DFT results

H2O adsorbed on a full inhibitor layer of butyltrihydroxysilane (bound by Si(nBu)(OH)3 + H* → SiC4H11O2* + H2O; 2.8 per nm²) on amorphous SiO2 with 4.1 OH per nm² (1.45 nm² cell) was studied in r2SCAN+rVV10 (remark: one patch of a glass that a learned potential made; the slab has a lower form), where its closest approach of the molecule's O to any surface H atom equals 1.70 Å, its closest approach of the molecule's H to any surface O atom equals 1.98 Å and its net Bader charge of the adsorbed molecule equals 0.01 e.